{"formula": "pristine W(110)", "case": "reaction Hf(OtBu)4 → C16H35HfO4* + H* (by C-H scission; Hf(OtBu)4 = tetrakis(tert-butoxo)hafnium) at a full inhibitor layer of butylphosphonic acid (bound by BuPO3H2 → PC4H10O3* + ½ H2; 5.4 per nm²), less one molecule per cell,, supercell area of 1.48 nm²", "xc": "r²SCAN+rVV10", "remark": "not checked against measurements; from a constrained structure, not a true saddle; the reference layer relaxed to a lower form", "ΔE_TS (vs. separated reactants) [eV]": 3.80, "activation energy from the adsorbed state [eV]": 4.66, "ΔE_TS = E_TS(with inhibitor) − E_TS(without inhibitor), best site on each surface [eV]": 6.71}